Computed values

Formula & System & Theory & Remark & Result \\
\hline
freestanding ZrO$_2$ membrane with (111) faces and 6 cation layers, derived from the polar oIII polymorph (Pca2_1) & polar axis [001], (1×2) surface cell of 92 Å² with 2 × (OH⁻ adsorbed on the P+ surface, H⁺ on the P− surface) and 2 Al_Zr + 1 V_O, dopants at the slab center & r2SCAN+rVV10 & not checked against measurements & average change in bond vectors upon doping, cation layer 1 counted from the polarization-positive face 0.05 Å; average change in bond vectors upon doping, cation layer 2 counted from the polarization-positive face 0.13 Å; average change in bond vectors upon doping, cation layer 3 counted from the polarization-positive face 0.29 Å; average change in bond vectors upon doping, cation layer 4 counted from the polarization-positive face 0.08 Å; average change in bond vectors upon doping, cation layer 5 counted from the polarization-positive face 0.02 Å; average change in bond vectors upon doping, cation layer 6 counted from the polarization-positive face 0.01 Å \\
free-standing wurtzite (P6_3mc) GaN(10$\bar{1}$0) slab with 6 cation layers & p(2×1), clean surfaces, 1 Y on Ga sites per 33 Å², dopants in the top cation layer & r2SCAN+rVV10 & not checked against measurements & dopant-induced mean bond-vector change of cation layer 1 (layers counted from the face near the dopants) 0.23 Å; dopant-induced mean bond-vector change of cation layer 2 (layers counted from the face near the dopants) 0.02 Å; dopant-induced mean bond-vector change of cation layer 3 (layers counted from the face near the dopants) 0.01 Å; dopant-induced mean bond-vector change of cation layer 4 (layers counted from the face near the dopants) 0.00 Å; dopant-induced mean bond-vector change of cation layer 5 (layers counted from the face near the dopants) 0.00 Å; dopant-induced mean bond-vector change of cation layer 6 (layers counted from the face near the dopants) 0.00 Å \\
m-Hf$_{0.5}$Zr$_{0.5}$O$_2$ ($\bar{1}$11) slab in vacuum (P21/c, 6 cation layers) & Hf/Zr alternating planes, non-passivated, 2 Ga_Hf and 1 V_O in each 44 Å² cell, dopants placed in the second cation layer & r2SCAN+rVV10 & not checked against measurements; includes a move of the O vacancy to the surface & dopant-induced mean bond-vector change of cation layer 1 (layers counted from the face near the dopants) 0.92 Å; dopant-induced mean bond-vector change of cation layer 2 (layers counted from the face near the dopants) 0.56 Å; dopant-induced mean bond-vector change of cation layer 3 (layers counted from the face near the dopants) 0.21 Å; dopant-induced mean bond-vector change of cation layer 4 (layers counted from the face near the dopants) 0.11 Å; dopant-induced mean bond-vector change of cation layer 5 (layers counted from the face near the dopants) 0.06 Å; dopant-induced mean bond-vector change of cation layer 6 (layers counted from the face near the dopants) 0.04 Å \\
a free-standing (10-10) film of 6 cation layers cut from wurtzite (P63mc) AlN & 3×2 cell, bare, doped with 1 Sc for Al per 92 Å² cell, dopants in the second cation layer & r2SCAN+rVV10 & not checked against measurements & dopant-induced mean bond-vector change of cation layer 1 (layers counted from the face near the dopants) 0.06 Å; dopant-induced mean bond-vector change of cation layer 2 (layers counted from the face near the dopants) 0.05 Å; dopant-induced mean bond-vector change of cation layer 3 (layers counted from the face near the dopants) 0.02 Å; dopant-induced mean bond-vector change of cation layer 4 (layers counted from the face near the dopants) 0.00 Å; dopant-induced mean bond-vector change of cation layer 5 (layers counted from the face near the dopants) 0.00 Å; dopant-induced mean bond-vector change of cation layer 6 (layers counted from the face near the dopants) 0.00 Å \\
m-ZrO$_2$ (111) slab in vacuum (P21/c, 6 cation layers) & bare, Ti_Zr doping, 1 per 49 Å² cell, dopants in the middle of the film & r2SCAN+rVV10 & not checked against measurements & mean change on doping in the bond vectors of cation layer 1, counted from the surface, mean of both faces 0.01 Å; mean change on doping in the bond vectors of cation layer 2, counted from the surface, mean of both faces 0.03 Å; mean change on doping in the bond vectors of cation layer 3, counted from the surface, mean of both faces 0.06 Å \\
m-HfO$_2$ (001) slab in vacuum (P21/c, 6 cation layers) & p(2×1), clean surfaces, 1 Ti on Hf sites per 53 Å², dopants in the top cation layer & r2SCAN+rVV10 & not checked against measurements; includes a lasting rearrangement of the host & dopant-induced mean bond-vector change of cation layer 1 (layers counted from the face near the dopants) 0.47 Å; dopant-induced mean bond-vector change of cation layer 2 (layers counted from the face near the dopants) 0.18 Å; dopant-induced mean bond-vector change of cation layer 3 (layers counted from the face near the dopants) 0.05 Å; dopant-induced mean bond-vector change of cation layer 4 (layers counted from the face near the dopants) 0.02 Å; dopant-induced mean bond-vector change of cation layer 5 (layers counted from the face near the dopants) 0.01 Å; dopant-induced mean bond-vector change of cation layer 6 (layers counted from the face near the dopants) 0.00 Å \\
a free-standing (001) film of 6 cation layers cut from monoclinic (P21/c) ZrO2 & 2×1 cell, bare, doped with 1 Zn for Zr and 1 O vacancy per 54 Å² cell, dopants in the middle layers & r2SCAN+rVV10 & not checked against measurements; the doped film is only metastable & mean change on doping in the bond vectors of cation layer 1, counted from the surface, mean of both faces 0.14 Å; mean change on doping in the bond vectors of cation layer 2, counted from the surface, mean of both faces 0.19 Å; mean change on doping in the bond vectors of cation layer 3, counted from the surface, mean of both faces 0.37 Å \\
freestanding ZrO$_2$ membrane with (001) faces and 6 cation layers, derived from the polar oIII polymorph (Pca2_1) & polar axis [001], (1×2) surface cell of 53 Å² with 2 × (OH⁻ adsorbed on the P+ surface, H⁺ on the P− surface) and 2 Gd_Zr + 1 V_O, dopants at the slab center & r2SCAN+rVV10 & not checked against measurements; the doped film is only metastable & average change in bond vectors upon doping, cation layer 1 counted from the polarization-positive face 0.03 Å; average change in bond vectors upon doping, cation layer 2 counted from the polarization-positive face 0.05 Å; average change in bond vectors upon doping, cation layer 3 counted from the polarization-positive face 0.18 Å; average change in bond vectors upon doping, cation layer 4 counted from the polarization-positive face 0.36 Å; average change in bond vectors upon doping, cation layer 5 counted from the polarization-positive face 0.53 Å; average change in bond vectors upon doping, cation layer 6 counted from the polarization-positive face 0.49 Å \\
freestanding ZrO$_2$ membrane with (001) faces and 6 cation layers, derived from the polar oIII polymorph (Pca2_1) & polar axis c, 1×2 cell, with 2 × (OH⁻ added on the positive face and H⁺ added on the negative face), doped with 2 N for O and 1 O vacancy per 53 Å² cell, dopants in the outermost cation layer at the polarization's negative face & r2SCAN+rVV10 & not checked against measurements & average change in bond vectors upon doping, cation layer 1 counted from the polarization-positive face 0.01 Å; average change in bond vectors upon doping, cation layer 2 counted from the polarization-positive face 0.01 Å; average change in bond vectors upon doping, cation layer 3 counted from the polarization-positive face 0.02 Å; average change in bond vectors upon doping, cation layer 4 counted from the polarization-positive face 0.07 Å; average change in bond vectors upon doping, cation layer 5 counted from the polarization-positive face 0.28 Å; average change in bond vectors upon doping, cation layer 6 counted from the polarization-positive face 0.41 Å \\
freestanding HfO$_2$ membrane with (001) faces and 6 cation layers, derived from the polar oIII polymorph (Pca2_1) & polar direction c, 1×2 lateral cell, positive face capped with 2 OH⁻ and negative face with 2 H⁺, 2 Sm atoms on the Hf sublattice and 1 vacant O site per 52 Å² cell, dopants confined to the outermost cation layer of the positive-polarity face & r2SCAN+rVV10 & not checked against measurements; includes a lasting rearrangement of the host & average change in bond vectors upon doping, cation layer 1 counted from the polarization-positive face 0.66 Å; average change in bond vectors upon doping, cation layer 2 counted from the polarization-positive face 0.24 Å; average change in bond vectors upon doping, cation layer 3 counted from the polarization-positive face 0.07 Å; average change in bond vectors upon doping, cation layer 4 counted from the polarization-positive face 0.03 Å; average change in bond vectors upon doping, cation layer 5 counted from the polarization-positive face 0.01 Å; average change in bond vectors upon doping, cation layer 6 counted from the polarization-positive face 0.01 Å \\
a free-standing (101) film of 6 cation layers cut from tetragonal (P42/nmc) HfO2 & indexed on a 3.6 × 3.6 × 5.2 Å cell, with 2 H2O taken up on each face, doped with 2 La for Hf and 1 O vacancy per 45 Å² cell, dopants in the middle layers & r2SCAN+rVV10 & not checked against measurements; the doped film is only metastable; sensitive to the arrangement of H & mean Δ bond vector, doped vs undoped, cation layer 1 from the face with the higher undoped vacuum level 0.13 Å; mean Δ bond vector, doped vs undoped, cation layer 2 from the face with the higher undoped vacuum level 0.34 Å; mean Δ bond vector, doped vs undoped, cation layer 3 from the face with the higher undoped vacuum level 0.57 Å; mean Δ bond vector, doped vs undoped, cation layer 4 from the face with the higher undoped vacuum level 0.34 Å; mean Δ bond vector, doped vs undoped, cation layer 5 from the face with the higher undoped vacuum level 0.14 Å; mean Δ bond vector, doped vs undoped, cation layer 6 from the face with the higher undoped vacuum level 0.04 Å \\
freestanding Hf$_{0.5}$Zr$_{0.5}$O$_2$ membrane with (001) faces and 6 cation layers, derived from the polar oIII polymorph (Pca2_1) & polar axis c, Hf and Zr in alternate planes, 1×2 cell, with 2 × (OH⁻ added on the positive face and H⁺ added on the negative face), doped with 1 Ti for Hf per 53 Å² cell, dopants in the outermost cation layer at the polarization's negative face & r2SCAN+rVV10 & not checked against measurements & average change in bond vectors upon doping, cation layer 1 counted from the polarization-positive face 0.00 Å; average change in bond vectors upon doping, cation layer 2 counted from the polarization-positive face 0.01 Å; average change in bond vectors upon doping, cation layer 3 counted from the polarization-positive face 0.02 Å; average change in bond vectors upon doping, cation layer 4 counted from the polarization-positive face 0.04 Å; average change in bond vectors upon doping, cation layer 5 counted from the polarization-positive face 0.15 Å; average change in bond vectors upon doping, cation layer 6 counted from the polarization-positive face 0.40 Å \\
free-standing (101) slab of tetragonal (P42/nmc) HfO$_2$ with 6 cation layers & indexed on a 3.6 × 3.6 × 5.2 Å cell, with 2 H2O taken up on each face, doped with 2 Al for Hf and 1 O vacancy per 45 Å² cell, dopants in the second cation layer at the face with the lower vacuum level before doping & r2SCAN+rVV10 & not checked against measurements; includes the doped film's leaving its phase; sensitive to the arrangement of H & mean Δ bond vector, doped vs undoped, cation layer 1 from the face with the higher undoped vacuum level 0.08 Å; mean Δ bond vector, doped vs undoped, cation layer 2 from the face with the higher undoped vacuum level 0.19 Å; mean Δ bond vector, doped vs undoped, cation layer 3 from the face with the higher undoped vacuum level 0.36 Å; mean Δ bond vector, doped vs undoped, cation layer 4 from the face with the higher undoped vacuum level 0.47 Å; mean Δ bond vector, doped vs undoped, cation layer 5 from the face with the higher undoped vacuum level 0.73 Å; mean Δ bond vector, doped vs undoped, cation layer 6 from the face with the higher undoped vacuum level 0.89 Å \\
a free-standing (-111) film of 6 cation layers cut from monoclinic (P21/c) ZrO2 & with 2 H2O taken up on each face, doped with 1 Ge for Zr per 44 Å² cell, dopants in the outermost cation layer & r2SCAN+rVV10 & not checked against measurements & dopant-induced mean bond-vector change of cation layer 1 (layers counted from the face near the dopants) 0.44 Å; dopant-induced mean bond-vector change of cation layer 2 (layers counted from the face near the dopants) 0.12 Å; dopant-induced mean bond-vector change of cation layer 3 (layers counted from the face near the dopants) 0.06 Å; dopant-induced mean bond-vector change of cation layer 4 (layers counted from the face near the dopants) 0.03 Å; dopant-induced mean bond-vector change of cation layer 5 (layers counted from the face near the dopants) 0.02 Å; dopant-induced mean bond-vector change of cation layer 6 (layers counted from the face near the dopants) 0.02 Å \\